compound; space group; case; theory; energy of the first P K-edge peak below the conduction band minimum (BSE) [eV]; phosphorus K-edge XANES linear dichroic signal [Mb]
Si2PF11; Cm; element: P; BSE on r²SCAN; 6.7; 1.895